Ni5LaSi3 [No. 63] by r²SCAN -> bulk modulus K 161 GPa
Fe6HfGe6 [No. 191] by r²SCAN -> bulk modulus K 145 GPa
Ag2GeP2 [No. 122] by r²SCAN -> bulk modulus K 85 GPa
ZnPd4La [No. 65] by r²SCAN -> bulk modulus K 130 GPa